DFT results

Task: estimate the ωB97M-V//r2SCAN+rVV10 result for the reaction HfCl4 → HfCl3* + Cl* at a full inhibitor layer of pivalic acid (bound by tBuCOOH + OH* → C5H9O2* + H2O; 3.3 per nm²), less one molecule per cell, on amorphous HfO2 with 6.7 OH per nm² (1.19 nm² cell) (remark: not checked against measurements; in the adsorbed product the ligand only bridges to the surface; one patch of a glass that a learned potential made).
Answer: reaction energy (from the separated reactants to the adsorbed products) -2.29 eV

Task: estimate the r2SCAN+rVV10 result for the reaction O-H* + Ru(tmm)(CO)3 → O-Ru(CO)3(tmm·H)* (Ru(tmm)(CO)3 = tricarbonyl(trimethylenemethane)ruthenium) at a full inhibitor layer of octylphosphonic acid (bound by OctPO3H2 + OH* → PC8H18O3* + H2O; 4.1 per nm²), less one molecule per cell, on amorphous SiO₂ with 4.1×10¹⁴ OH/cm² (surface cell area 1.45 nm²) (remark: not checked against measurements; one patch of a glass that a learned potential made; the reference layer relaxed to a lower form; the slab has a lower form).
Answer: reaction energy (from the separated reactants to the adsorbed products) 0.82 eV

Task: estimate the RPBE//r2SCAN+rVV10 result for the reaction N-H* + RuCp2 → N-Ru(C5H5)* + CpH (RuCp2 = bis(cyclopentadienyl)ruthenium) on TiN(111) surface with 1 ML of NH at the lattice positions of the next N layer (surface cell area 0.93 nm²) (remark: r2SCAN+rVV10 missed its lab check on barriers).
Answer: activation barrier (from the adsorbed state) 3.66 eV and transition-state energy (relative to the separated reactants) 3.98 eV

Task: estimate the r2SCAN+rVV10 result for the reaction [C6H6N]* + MoO2Cl2 → Cl* + [C6H6N]MoO2Cl at a full inhibitor layer of aniline (bound by aniline → C6H6N* + ½ H2; 3.5 per nm²) on W(110)-(2×1)-O (0.5 ML, threefold hollow sites) (surface cell area 1.70 nm²) (remark: an unconfirmed saddle).
Answer: Bader charge of the reacting W atom at the transition state 0.47 e, Bader charge of the reacting N atom at the transition state -1.25 e, Bader charge of the reacting Mo atom at the transition state 2.45 e and Bader charge of the reacting Cl atom at the transition state -0.61 e

Q: What does rev-vdW-DF2//r2SCAN+rVV10 give for the reaction Hf(NMe2)4 → Hf(NMe2)3* + NMe2* (Hf(NMe2)4 = tetrakis(dimethylamido)hafnium) on bare Ru(10-10) (0.92 nm² cell) (remark: r2SCAN+rVV10 missed its lab check on barriers; crowded by its periodic images; its electronic state is in doubt; r2SCAN+rVV10's magnetism here may be an artefact)?
A: The activation barrier (from the adsorbed state) is 0.62 eV and the transition-state energy (relative to the separated reactants) is -3.49 eV.